Computed values

formula, space group, method, remark, calculated band gap [eV]
GaAlIn₂Se₄, No. 5, GAM, doubtful: it relaxed to a cell whose proportions differ from the given one's by over 8%, 1.2